DFT results

r2SCAN+rVV10 gives In3ScSe6 (space group #25) a formation enthalpy of -0.99 eV per atom.

r2SCAN meta-GGA predicts that SrHfPtAu2 (space group C2/c) has an atomic volume of 22.5 Å^3/atom.

HSE06 hybrid DFT gives CdZnTe2 (space group P-4m2) a computed bandgap of 1.75 eV.

r2SCAN+U predicts that CoO6Pd2Zr (space group #74) (remark: the magnetic order is undecided) has a maximum local magnetic moment of 1.92 μB, a magnetisation μ_0M of 0.11 T and an unsigned degree of spin polarisation at E_F of 30 %.

r2SCAN meta-GGA gives AlNbZr (space group #38) a total magnetic moment per atom of 0.00 μB per atom.

r2SCAN meta-GGA predicts that SrTiNb2N5 (space group Cmcm) has a ρ of 5.50 g/cm³, a signed distance to the hull of all other phases (positive above) of -12 meV/atom, a crystal binding energy relative to isolated atoms of 6.18 eV per atom and a density of states at the Fermi energy of 0.19 per eV per atom.

r2SCAN meta-GGA gives MgMn3Ni4 (space group #229) an atomic volume of 12.6 Å^3/atom.

r2SCAN+D4 predicts that a (0001)-oriented surface of GaPo2Sb (space group #166) has a surface formation energy of 0.37 J m⁻².